Q: What does RPBE give for monoclinic In$_{2}$N$_{7}$Sc$_{5}$ [C2/m] (C2/m atomic arrangement with 33% mixed pairs) (remark: doubtful: it includes the strain energy of another functional's geometry)?
A: The energy relative to the C2/m ordering with 38% unlike pairs is -0.129 meV/atom.